First-principles data

AlMe2(OiPr) adsorbed on 4H-SiC(0001), with one OH on each top Si atom, not dissociated, surface concentration 1.02E14 cm-2 by ωB97M-V//r2SCAN+rVV10 (remark: not checked against measurements; an idealized termination; counts from the monomer, though the vapour can be largely dimers) => adsorption energy, defined as E(adsorbate/surface) − E(surface) − E(free adsorbate) -1.40 eV
Cu (Fm-3m), substitutional Ag-Cl pair (both on Cu sites), separated by 3.50 Å, their lattice sites by 3.57 Å, 4 host atoms adjacent to both, 108-site supercell by r2SCAN => shortest chlorine-copper distance 2.58 Å, distance of the chlorine atom from its nominal lattice position 0.08 Å
strained Si(001)-2x1:H (−1.5% in-plane, negative for compression), reaction Sn (second layer) + Si (top layer) → Sn (top layer) + Si (second layer) (direct exchange between the top two layers; the two bonded atoms swap places directly, with no adatom or vacancy to help), 2.29 nm² slab cell by HSE06-D3(BJ)//r2SCAN+rVV10 (remark: not checked against measurements) => energy of reaction -0.01 eV
the gas-phase reaction [Mg(NH2)2]2 → 2 Mg(NH2)2 by CCSD(T)//PBE0-D3(BJ) (remark: not checked against measurements) => ΔH_298K of dissociation 260.9 kJ/mol
HfZrO<sub>4</sub> (Pc), hydrogen–fluorine complex (H<sub>i</sub>–F<sub>O</sub>), spin-1/2 center of approximate C1 symmetry in the -1 charge state, on the O site bonded to 1 Hf and 2 Zr (mean bond length 2.11 Å), polar o-phase, Hf and Zr ordered on alternate (001) planes by PBEsol on HSE06 geometries (remark: this charge is never the stable one) => combined contribution of all fluorine atoms to the net spin magnetisation 0.04 electrons, combined contribution of all hydrogen atoms to the net spin magnetisation 0.06 electrons, combined contribution of all hafnium atoms to the net spin magnetisation 0.05 electrons, combined contribution of all oxygen atoms to the net spin magnetisation 0.24 electrons, combined contribution of all zirconium atoms to the net spin magnetisation 0.61 electrons
amorphous In-Ga-Zn-O (In:Ga:Zn = 2:1:3), O atom (bonded to 1 In, 1 Ga and 1 Zn at 1.87 to 2.03 Å), no defects, quench #2 by HSE06 on r2SCAN geometries (remark: such values missed their lab check; a learned potential made the glass) => ¹⁷O quadrupole coupling constant (C_Q) 5.44 MHz
LiZnGe (P-6m2), r2SCAN structure by r2SCAN => Sharvin conductance per unit area through the (0001) plane 0.202 ×10¹⁵ S/m², Sharvin conductance per unit area through the (10-10) plane 0.345 ×10¹⁵ S/m², Sharvin conductance per unit area through the (11-20) plane 0.338 ×10¹⁵ S/m², Sharvin conductance per unit area through the (10-11) plane 0.327 ×10¹⁵ S/m²
gaseous Mo(CO)3⁻, doublet, anion of: tricarbonylmolybdenum by ωB97X-D3(BJ) => zero point energy (ZPE) 0.681 eV, lowest normal-mode frequency (harmonic) 90 1/cm, maximum harmonic vibrational wavenumber 2019 1/cm
the gas-phase reaction CH3C(O)CHO → CH3CO + HCO by CCSD(T)//PBE0-D3(BJ) (remark: not checked against measurements) => enthalpy change for the reaction at 298 K 300.0 kJ/mol
InGaZnO4 (P2/m), Zn on In's site, with its cations ordered, in its lowest form at each charge by r2SCAN (remark: its two charges lie on unlike sites or axes; not checked against measurements) => acceptor level (0/-1) above E<sub>v</sub> 0.19 eV, pressure coefficient of the energy separation from the VBM up to the (0/-1) level 1 meV/GPa, rate of change with pressure of E<sub>C</sub> − E<sub>T</sub> for the (0/-1) level 18 meV/GPa
Be-doped tetragonal (P42/nmc) ZrO<sub>2</sub> with Be on 3.12% of cation sites and compensating vacancies on 1.56% of O sites, -2% biaxial strain relative to the polar phase's (111) plane, lowest-energy orientation for this phase, one Zr<sub>31</sub>BeO<sub>63</sub> SQS cell by PBEsol (remark: not checked against measurements) => smallest pseudocubic lattice constant 5.057 Å, intermediate pseudo-cubic cell parameter 5.058 Å, largest of the three pseudocubic cell lengths 5.186 Å
removal of one oxygen atom from an isolated PdOF molecule to leave PdF by ωB97M-V//ωB97X-D3(BJ) (remark: not checked against measurements; unsure, as CCSD(T) disagrees) => bond strength (BDE, 0 K) 2.51 eV
the gas-phase dissociative electron attachment e⁻ + VO2Cl → VOCl⁻ + O by ωB97M-V//ωB97X-D3(BJ) (remark: not checked against measurements; unsure, as CCSD(T) disagrees) => thermochemical threshold at 0 K 3.24 eV
LaPd<sub>2</sub>Ga<sub>2</sub> (P4/nmm), at the r2SCAN equilibrium geometry by HSE06 (remark: a lower, magnetic state may exist) => Sharvin conductance per unit area through the (001) plane 0.278 ×10¹⁵ S/m², Sharvin conductance per unit area through the (100) plane 0.711 ×10¹⁵ S/m², Sharvin conductance per unit area through the (110) plane 0.676 ×10¹⁵ S/m², Sharvin conductance per unit area through the (101) plane 0.665 ×10¹⁵ S/m², Sharvin conductance per unit area through the (111) plane 0.651 ×10¹⁵ S/m²
monoclinic ZrO<sub>2</sub>, oxygen interstitial (O<sub>i</sub>), charge +1, spin 1/2, about C1 symmetry, nucleus: Zr with 8 O at 2.07 to 2.59 Å, 2.59 Å from the atom with the most spin by DD-PBE0 on HSE06 geometries (remark: this charge is never the stable one; the isotropic part lacks core polarization) => Zr-91 spin-dipolar hyperfine constant A<sub>dip</sub> (A∥ = A<sub>iso</sub> + 2A_dip) 0.07 MHz
a-Ga-Zn-O (cation ratio Ga:Zn = 2:1), O atom (bonded to 2 Ga and 1 Zn; 2.38 Å from the defect) at an O vacancy holding two H (charge 0; as two H on metals; the missing O was bonded to 3 Ga; nearest metals Ga at 1.6 Å, Ga at 2.2 Å, Ga at 3.1 Å, Zn at 3.2 Å and Ga at 3.3 Å) by r2SCAN (remark: such values missed their lab check; a learned potential made the glass) => ¹⁷O quadrupole coupling constant (C_Q) 4.94 MHz, electric field gradient asymmetry parameter 0.62
amorphous SiO<sub>2</sub> surface with an OH density of 4.1 nm⁻², etch step (*O)2SiF(OH) + HCl(g) → (*O)2SiClF + H2O(g) (HCl replacing OH), initial first coordination shell of one Si: F at 1.59 Å and O at 1.59, 1.61, 1.63 Å, in-plane cell area 1.45 nm² by rev-vdW-DF2//r2SCAN+rVV10 (remark: not checked against measurements; one patch of a glass that a learned potential made; one site of one small amorphous model; the reference surface relaxed to a lower form; the surface is metastable, as it has a lower form) => adsorption energy of the reactant in the initial state, negative when bound -0.30 eV, reaction energy from the separated reactants to the separated products 0.32 eV, reaction energy from the separated reactants to the adsorbed products, before desorption -0.17 eV, energy change on desorption of the gaseous product 0.48 eV
amorphous HfO2 with 6.7 OH per nm², reaction [C4H12NSi]* + Ru(tmm)(CO)3 → [C4H12NSi]Ru(tmm)(CO)2* + CO (Ru(tmm)(CO)3 = tricarbonyl(trimethylenemethane)ruthenium) at a full inhibitor layer of bis(dimethylamino)dimethylsilane (bound by SiMe2(NMe2)2 + H* → SiC4H12N* + C2H7N; 1.7 per nm²), less one molecule per cell,, 1.19 nm² cell, gas at 10 Pa by transition-state theory on rev-vdW-DF2//r2SCAN+rVV10 (remark: not checked against measurements; an unconfirmed saddle; one patch of a glass that a learned potential made; with estimated vibrations) => log10 of the net turnover frequency in s⁻¹ at 150 °C, neglecting competing reactions -20.8, log10 of the net turnover frequency in s⁻¹ at 250 °C, neglecting competing reactions -16.8, log10 of the net turnover frequency in s⁻¹ at 350 °C, neglecting competing reactions -14.1
hydroxylated α-Al<sub>2</sub>O<sub>3</sub>(0001) with a bridging OH density of 15.3 nm⁻², band of the Mo-F stretch of F bonded to Mo (mixed with the bend of OH bonded to two Al; the higher in wavenumber of 2 such; one mode per cell) at the reacting site after the step O-H* + MoF6 → O-MoF5* + HF, lateral cell size 1.4 nm² by PBEsol (remark: not checked against measurements; the product may have lower forms; rough, from few k-points) => sum of the two in-plane components of the infrared intensity per cell 41 km/mol
antipolar orthorhombic (Pbca) Hf<sub>0.5</sub>Zr<sub>0.5</sub>O<sub>2</sub> doped with 18.8 cat.% Y, charge-compensated by oxygen vacancies on 4.69% of the O sites, zero pressure, one Hf<sub>13</sub>Zr<sub>13</sub>Y<sub>6</sub>O<sub>61</sub> SQS by HSE06 on r2SCAN+rVV10 geometries (remark: not checked against measurements; the polar phase is strongly distorted; a more distorted form of the stress-free polar phase is lower; the antipolar phase is strongly distorted; a more distorted form of the stress-free antipolar phase is lower) => relative energy with respect to the ferroelectric Pca2_1 phase -21.8 meV per formula unit
La2Zn17 (R-3m), r2SCAN structure by HSE06 + Boltzmann transport with a constant mean free path (remark: the same calculation in r2SCAN missed its lab check) => low-field ordinary Hall constant at 295 K for a field applied along the a direction (positive if hole-like) 2.70 ×10⁻¹⁰ m³/C, ordinary part of the weak-field Hall coefficient at 295 K for H//c (R<sub>H</sub> < 0 if electron-like) 3.71 ×10⁻¹⁰ m³/C, ordinary R<sub>H</sub> at 295 K (low-field limit, directional average, negative if electron-like) 3.04 ×10⁻¹⁰ m³/C
gaseous Cu(OiPr)⁻, doublet, anion of: isopropoxocopper by ωB97X-D3(BJ) => R_Cu–O 1.894 Å
L12 Al<sub>3</sub>Sc (Pm-3m), zirconium at the aluminum position (Zr<sub>Al</sub>) by r2SCAN (remark: not checked against measurements) => defect relaxation volume 13.6 Å³, lowest (most negative or least positive) strain derivative of the formation energy among defect orientations, (001) biaxial tension -141 meV/%, maximum dE_f/dε over defect orientations for biaxial tensile strain in the (001) plane -98 meV/%, lowest slope of formation energy vs. tensile strain among defect orientations, uniaxial stress along [100] -76 meV/%, strain derivative of the defect formation energy for uniaxial stress along [100] (tensile strain positive), maximum over defect orientations -41 meV/%
Hf(NH<sub>2</sub>)I* → Hf(NH)I* + H* on Hf/N-terminated HfN(100) by optB88-vdW//rev-vdW-DF2 (remark: the same calculation in rev-vdW-DF2 missed its lab check; the program warned about an electronic state; the barrier may be too low, as DFT didn't follow the whole path) => activation energy from the adsorbed reactant 0.81 eV